Compound; System; Method; Remark; Result
near-interface oxygen vacancy in a-Al2O3/a-InGa3Zn2O8; 2.6 Å into the amorphous InGa3Zn2O8 from interface 1, at a site bonded to 1 Ga + 2 Zn; HSE06; "one site in one model; a metastable level; the glass itself may hold the carrier; this method missed its lab check"; "thermodynamic transition level ε(+1/0) relative to the valence band maximum of amorphous InGa3Zn2O8 2.07 eV; separation between the amorphous InGa3Zn2O8 conduction-band edge and the +1/0 trap level, E_C − E_t 0.79 eV; thermodynamic transition level ε(+1/0) relative to the valence band maximum of amorphous Al2O3 1.82 eV; separation between the amorphous Al2O3 conduction-band edge and the +1/0 trap level, E_C − E_t 3.62 eV"
diffusion of the N self-interstitial along the (11-22) twin boundary in WC-type TaN; -; RPBE; not checked against measurements; defect segregation energy, E_seg, from the TaN bulk to the boundary (negative for attraction) -4.79 eV